Simulation summary

Formula; Space group; System; Functional; Remark; Surface energy [J m-2]
NbWTi2O8; Immm; (001) surface, 6.8 Å film; DFT (r2SCAN); -; 0.9
rutile GeO2; P42/mnm; (101) surface, 9.7 Å film; PBEsol+D3(BJ); doubtful: it includes the strain energy of another functional's geometry; 2.1